r2SCAN+rVV10//rev-vdW-DF2 predicts that the reaction CH3C(C)CHC(C)CH2* + O* → CH3C(C)CHC(C)CH* + OH* on Ru(0001) (remark: not checked against measurements) has a reaction energy relative to isolated adsorbed species, without coadsorbate interactions of 1.01 eV.